Computed values

[hybrid DFT (HSE06)] 4H-SiC [P63mc], vacancy of Si, 4H polytype, charge -1, spin 3/2, on the hexagonal site of Si, about C3v symmetry, nucleus: C with 4 Si at 1.88 to 1.90 Å, 2.96 Å from the atom with the most spin, mean of 3 alike: carbon-13 contact hyperfine coupling = 4.48 MHz, b(¹³C) (where A∥ = a + 2b) = 1.04 MHz, ∫(ρ↑ − ρ↓) dV over the atom's Voronoi cell = 0.028 electrons, atomic s spin population ρs (PAW sphere) = 0.002 electrons, atomic p spin population ρp (PAW sphere) = 0.015 electrons